Computed values

compound; space group; system; method; calculated VBM–CBM gap [eV]
PdPtB (palladium platinum boride); No. 10; +2.25% biaxial strain in the (001) plane; BLYP; 0.00